MgNiCuZn [F-43m] by r2SCAN meta-GGA → permittivity at 633 nm (ε1) -5.0, permittivity at 633 nm (ε2) 8.7
Au<sub>2</sub>Ca<sub>5</sub> [C2/c, No. 15] by r2SCAN meta-GGA → permittivity at 633 nm (ε1) -8.3, permittivity at 633 nm (ε2) 9.4
δ-NW [P-6m2, No. 187] by r2SCAN meta-GGA → permittivity at 633 nm (ε1) -13, permittivity at 633 nm (ε2) 4.6
Hf<sub>2</sub>NbRh [P4/mmm, No. 123] by r2SCAN meta-GGA → permittivity at 633 nm (ε1) -5.7, permittivity at 633 nm (ε2) 21
Ga<sub>3</sub>MgY [Cmcm, No. 63] by r2SCAN meta-GGA → permittivity at 633 nm (ε1) 4.7, permittivity at 633 nm (ε2) 20
AuIn<sub>3</sub>Sn [C2/m, No. 12] by r2SCAN meta-GGA → permittivity at 633 nm (ε1) -29, permittivity at 633 nm (ε2) 26
La2AuZn3Al4 [P-4m2] by r2SCAN meta-GGA → permittivity at 633 nm (ε1) -0.93, permittivity at 633 nm (ε2) 26
Cu<sub>6</sub>Hf<sub>2</sub>Y [P6/mmm, No. 191] by r2SCAN meta-GGA → permittivity at 633 nm (ε1) -14, permittivity at 633 nm (ε2) 20
Ti4MoCo3 [P4/mmm] by r2SCAN meta-GGA → permittivity at 633 nm (ε1) 6.6, permittivity at 633 nm (ε2) 24
C<sub>2</sub>Hf<sub>4</sub>PSn [P-6m2, No. 187] by r2SCAN meta-GGA → permittivity at 633 nm (ε1) -0.91, permittivity at 633 nm (ε2) 21
Zr₆MoRh [I4/mmm] by r2SCAN meta-GGA → permittivity at 633 nm (ε1) 2.0, permittivity at 633 nm (ε2) 26
CuNbSe<sub>2</sub> [P6<sub>3</sub>mc, No. 186] by r2SCAN meta-GGA → permittivity at 633 nm (ε1) 10, permittivity at 633 nm (ε2) 15
Sr2IrGa7 [P-4m2] by r2SCAN meta-GGA → permittivity at 633 nm (ε1) 0.32, permittivity at 633 nm (ε2) 31
Ga<sub>3</sub>MgRh<sub>4</sub>Sr<sub>2</sub> [P-4m2, No. 115] by r2SCAN meta-GGA → permittivity at 633 nm (ε1) -5.6, permittivity at 633 nm (ε2) 18
orthorhombic AlHoPd by r2SCAN meta-GGA → permittivity at 633 nm (ε1) -3.7, permittivity at 633 nm (ε2) 18
C<sub>2</sub>Hf<sub>3</sub> [R-3m, No. 166] by r2SCAN meta-GGA → permittivity at 633 nm (ε1) 7.8, permittivity at 633 nm (ε2) 14
BaLi<sub>2</sub>Si<sub>2</sub>Zn<sub>2</sub> [R-3m, No. 166] by r2SCAN meta-GGA → permittivity at 633 nm (ε1) 6.7, permittivity at 633 nm (ε2) 8.4
SbAsP2 [R3m] by r2SCAN+rVV10 → permittivity at 633 nm (ε1) 22, permittivity at 633 nm (ε2) 21
CoTh<sub>2</sub> [C2/m, No. 12] by r2SCAN meta-GGA → permittivity at 633 nm (ε1) -11, permittivity at 633 nm (ε2) 30
Ag<sub>4</sub>Sn [I4/m, No. 87] by r2SCAN meta-GGA → permittivity at 633 nm (ε1) -16, permittivity at 633 nm (ε2) 16
Cu<sub>2</sub>OSeSr [Cmcm, No. 63] by r2SCAN meta-GGA → permittivity at 633 nm (ε1) 10, permittivity at 633 nm (ε2) 3.9
Mg<sub>5</sub>Rb<sub>2</sub>Tl<sub>3</sub> [I4/mmm, No. 139] by r2SCAN meta-GGA → permittivity at 633 nm (ε1) -5.3, permittivity at 633 nm (ε2) 23
Ca<sub>2</sub>InSi [Amm2, No. 38] by r2SCAN meta-GGA → permittivity at 633 nm (ε1) 5.2, permittivity at 633 nm (ε2) 22
Pd7InSb2P2 [I4/mmm] by r2SCAN meta-GGA → permittivity at 633 nm (ε1) -14, permittivity at 633 nm (ε2) 23